crystal & case & method & remark & shortest bond length Al-Al [Å] & longest bond length Al-Al [Å] & bond length Al-N (to the adsorbate) [Å] & bond length Al-O (to the adsorbate) [Å] \\
\hline
bare Al(111) & surface Al atom (bonded to 7 Al, and to N and O of the adsorbate; 0.3 Å above the adsorbate-free surface's top heavy atom) beside reacted NO (split into N (on Al) and O (on Al)), coverage 0.91 per nm² & r2SCAN+rVV10 & other products may be lower & 2.77 & 3.01 & 1.82 & 1.83 \\